DFT-r2SCAN predicts that CdHgZn2S4 (space group Cm) (-3.6% biaxial strain in the (010) plane) has a conduction-band effective mass of 0.16 m₀.
DFT-PBE gives a sheet of GeBi2SeTe3 a conduction-band effective mass of 0.10 m₀.
DFT-r2SCAN gives monoclinic ordered W$_{0.5}$Mo$_{0.5}$S$_2$ (space group Pm, #6) ((001) plane strained biaxially by +2.25%) a conduction-band effective mass of 0.56 m₀.
DFT-PBEsol predicts that tetragonal Ba$_3$HfTi$_2$O$_9$ (space group P4/mmm, #123) (pressurized to 3 GPa) has a conduction-band effective mass of 0.61 m₀.
DFT-r2SCAN predicts that a two-dimensional (2D) nanosheet of ScTeCl (+2% uniaxial strain along the shortest lattice vector) has a conduction-band effective mass of 0.87 m₀.
vdW-DF predicts that rhombohedral HfSiO$_4$ (hafnium orthosilicate) (space group R-3m, #166) has a conduction-band effective mass of 0.88 m₀.
revPBE predicts that InAl2N3 (space group Cc) (-2.25% biaxial strain in the (001) plane) has a conduction-band effective mass of 0.25 m₀.
PBE+D3(BJ) gives HfPtS4 (space group P2/m) a conduction-band effective mass of 0.44 m₀.
DFT-PBEsol predicts that tetragonal ordered PbHf$_{0.5}$Ti$_{0.5}$O$_3$ (space group P4/mmm, #123) (pressurized to 3 GPa) (remark: doubtful) has a conduction-band effective mass of 0.73 m₀.
DFT-PBE gives GeSiO4 (space group Cmmm) (at 3 GPa) a conduction-band effective mass of 0.36 m₀.
DFT-r2SCAN predicts that 4H-silicon carbide (space group P6$_3$mc, #186) ((0001) plane strained biaxially by -3.6%) has a conduction-band effective mass of 0.34 m₀. In the lab, unstrained SiC (4H, P63mc) shows an electron mass of 0.36 m_e (conductivity).
DFT-PBEsol gives CuBeN (space group P21/c) a conduction-band effective mass of 0.47 m₀.
mBJ predicts that orthorhombic B$_2$NP (space group Pmm2, #25) (pressurized to 1.5 GPa) has a conduction-band effective mass of 0.99 m₀.
DFT-PBEsol gives orthorhombic Hf$_2$ZrSiO$_8$ (space group Amm2, #38) (in the unit cell of Hf$_2$ZrTiO$_8$) (remark: doubtful) a conduction-band effective mass of 1.14 m₀.
DFT-PBEsol gives orthorhombic CaF$_2$ (calcium fluoride) (space group Pnma, #62) (uniaxial strain ε = -2% along [010]) a conduction-band effective mass of 0.55 m₀.
DFT-PBE gives In2O3 (space group Pbcn) (+1.5% biaxial strain in the (001) plane, other dimensions held) a conduction-band effective mass of 0.11 m₀. In experiments on unstrained In2O3 (Ia-3), the electron mass is 0.3 m_e (density-of-states).
PBE+D3(BJ) gives trigonal ordered In$_{0.25}$Ga$_{0.75}$Te$_{0.125}$Se$_{0.875}$ (space group P3m1, #156) (shear strain of +3.6% between the [1-100] and [0001] directions) a conduction-band effective mass of 0.08 m₀.
DFT-r2SCAN gives orthorhombic Sc$_2$In$_3$AlN$_6$ (space group Fmmm, #69) (shear strain of +2.25% between the [010] and [001] directions) a conduction-band effective mass of 0.16 m₀.
vdW-DF-C09 gives monoclinic TaSbO$_5$ (space group Pm, #6) a conduction-band effective mass of 0.48 m₀.
DFT (LDA) gives cubic ordered Ba$_{0.75}$Sr$_{0.25}$Te (space group Pm-3m, #221) (uniaxial strain ε = +1% along [110]) a conduction-band effective mass of 0.29 m₀.
DFT-r2SCAN predicts that monoclinic ordered GeS$_{0.25}$Se$_{0.5}$Te$_{0.25}$ (space group Pm, #6) ((001) plane strained biaxially by +2%) has a conduction-band effective mass of 0.25 m₀.
DFT (LDA) predicts that α-Ga$_4$GeO$_8$ (space group C2/m, #12) has a conduction-band effective mass of 0.26 m₀.
PBEsol+U gives orthorhombic TiSiO$_4$ (titanium orthosilicate) (space group Cmmm, #65) (in the unit cell of SnSiO$_4$) a conduction-band effective mass of 0.88 m₀.
vdW-DF2 predicts that orthorhombic ordered BiOCl$_{0.75}$Br$_{0.25}$ (space group Amm2, #38) ((001) plane strained biaxially by +1.5%) has a conduction-band effective mass of 0.40 m₀.
DFT (LDA) predicts that ScYAl2O6 (space group P-3m1) (at 2.5 GPa) has a conduction-band effective mass of 0.45 m₀.
DFT-PBEsol gives Ba2TiSnO6 (space group Pmm2) (+1% biaxial strain in the (010) plane) a conduction-band effective mass of 0.38 m₀.
PBE+D3(BJ) gives orthorhombic ordered In$_{0.5}$Al$_{0.5}$N (space group Pmn2$_1$, #31) ((001) plane strained biaxially by +1.5%) a conduction-band effective mass of 0.17 m₀.
rev-vdW-DF2 gives orthorhombic ZrS$_2$ (zirconium(IV) sulfide) (space group Pca2$_1$, #29) (uniaxial strain ε = +0.75% along [100]) a conduction-band effective mass of 0.78 m₀.
WC predicts that trigonal PbZnSSe (space group P3m1, #156) (pressurized to 4 GPa) has a conduction-band effective mass of 0.62 m₀.
mBJ predicts that monoclinic GeZr$_2$O$_6$ (space group C2, #5) (uniaxial strain ∥ [001]: +1.5%, transverse dimensions constant) has a conduction-band effective mass of 1.99 m₀.
DFT (LDA) gives monoclinic ordered YSc$_{0.5}$In$_{0.5}$N$_2$ (space group C2/m, #12) a conduction-band effective mass of 0.38 m₀.
DFT (LDA) predicts that Ca2TiSnO6 (space group P4/mmm) has a conduction-band effective mass of 0.61 m₀.